amorphous In-Zn oxide (In:Zn = 1:5), Zn atom (bonded to 4 O; 3.04 Å from the defect) at an O vacancy with one H 3.5 Å away (charge -1; as H on metal; the missing O was bonded to 1 In and 3 Zn; the metals nearest to the vacant site are In at 1.6 Å, Zn at 1.9 Å, Zn at 2.6 Å, Zn at 2.6 Å and Zn at 3.0 Å) by LAK on r²SCAN geometries (remark: such values missed their lab check; a learned potential made the glass; metals trap two of the electrons, and in HSE06 such forms are almost never as stable as charge +1; includes a lasting rearrangement of the glass) => C_Q(⁶⁷Zn) 26.2 MHz